Crystal & Symmetry & Theory & G [GPa] & E-modulus [GPa] & experimental value \\
\hline
perovskite NaWO₃ & - & r2SCAN & 114 & 294 & - \\
cubic ZrTa₃N₄ & Pm3̄m & r2SCAN & 141 & 369 & - \\
IrSi & P213 & r2SCAN & 95 & 255 & - \\
orthorhombic CaZrO3 & Pnma & r2SCAN & 94 & 236 & Young's modulus = 180 GPa (ceramic) \\
tetragonal MgHgZn₂Se₄ & I4̄2m & r²SCAN+rVV10 & 21 & 55 & - \\
monoclinic Tm₅Pt₂ & C2/c & r²SCAN+rVV10 & 21 & 57 & - \\
NaCd3O4 & Pm-3m & r2SCAN & 50 & 132 & - \\
tetragonal TiTcSn₄ & I4/mcm & r2SCAN & 73 & 177 & - \\
GePN3 & P21 & r2SCAN & 95 & 225 & - \\
orthorhombic Li₂SiO₃ & Cmc2₁ & r²SCAN+rVV10 & 55 & 137 & - \\
monoclinic Li₄Co₃Sb₅O₁₆ & Cm & r²SCAN+U+rVV10 & 46 & 117 & - \\
InSe3 & P1 & r²SCAN+rVV10 & 9 & 24 & - \\